Computed values

crystal, symmetry, theory, remark, result, experimental value
GaAlN2, #156, r2SCAN meta-GGA, -, average electron effective mass 0.25 m_0, -
InGaAlN3, P3m1, DFT (PBEsol), without LO-TO splitting, highest phonon wavenumber at q = 0 (without LO–TO splitting) 755 cm^-1, -
InAlP2, #187, DFT (PBEsol), -, volume per atom 22.1 Å³/atom, -
Bi4Sn, #139, PBE+D3, without LO-TO splitting, highest phonon wavenumber at q = 0 (without LO–TO splitting) 74 cm^-1, -
MgZnSe2, #160, PET-OMat-S+D3(BJ) (machine-learned potential), -, C44 15.96 GPa, -
Fe3Ag, #221, EAM (force field), -, bulk modulus B_0 112 GPa, -
zinc-blende BeO, -, DFT (PBEsol), -, average ε_∞ 3.134; n_∞ (orientational average) 1.770; double refraction (n_e − n_o) 0.000, "BeO (P63mc): electronic permittivity = 2.9 (square of refractive index), size of the birefringence = 0.014 (single crystal); BeO (hexagonal, P63mc): refractive index = 1.719 (293 K)"
Pb2Zn2SeTe3, #160, HSE06 hybrid DFT, -, theoretical band gap 1.25 eV, -